{"compound": "α-cristobalite SiO2(101) with 4.9 single silanols per nm²", "system": "reaction O-H* + HfCp(NMe2)3 → O-Hf(C5H5)(NMe2)2* + HNMe2 (first ligand exchange), 1.63 nm² cell", "method": "HSE06-D3(BJ)//r2SCAN+rVV10", "remark": "not checked against measurements", "adsorption energy before reaction (negative if bound) [eV]": -1.16, "reaction energy (from the separated reactants to the separated products) [eV]": -1.67, "reaction energy (from the separated reactants to the separated products, at the best site found) [eV]": -1.89, "reaction energy (from the separated reactants to the adsorbed products, before desorption) [eV]": -2.25, "desorption energy of the gaseous product [eV]": 0.58}